Calculated properties

With r2SCAN meta-GGA, we obtain for the 119Sn Mössbauer spectrum of La4InSnN (Cmcm) a chemical isomer shift of tin relative to SnO₂ or CaSnO₃ of 1.84 mm/s, a Sn quadrupole splitting of 0.59 mm/s, an electric field gradient V_zz at Sn of -6.98 ×10²¹ V/m² and a Sn quadrupolar asymmetry parameter η_Q of 0.32. With r2SCAN meta-GGA, we obtain for the Mössbauer signal from 119Sn nuclei in tetragonal Ba₂Pd₄Ga₃Sn (P4̄m2, #115) a chemical isomer shift of tin relative to SnO₂ or CaSnO₃ of 1.98 mm/s, a Sn quadrupole splitting of 0.95 mm/s, an electric field gradient V_zz at Sn of -11.5 ×10²¹ V/m² and a Sn quadrupolar asymmetry parameter η_Q of 0.00. With r2SCAN meta-GGA, we obtain for the Mössbauer signal from 119Sn nuclei in monoclinic In₃Sn (C2/m, #12) a chemical isomer shift of tin relative to SnO₂ or CaSnO₃ of 2.87 mm/s, a Sn quadrupole splitting of -0.25 mm/s, an electric field gradient V_zz at Sn of 3.05 ×10²¹ V/m² and a Sn quadrupolar asymmetry parameter η_Q of 0.22. Calculations on the Mössbauer signal from 119Sn nuclei in 2H-SnS₂ (P3̄m1, #164) with r²SCAN+rVV10 yield a chemical isomer shift of tin relative to SnO₂ or CaSnO₃ of 1.08 mm/s, a Sn quadrupole splitting of -0.08 mm/s, an electric field gradient V_zz at Sn of 1.02 ×10²¹ V/m² and a Sn quadrupolar asymmetry parameter η_Q of 0.00.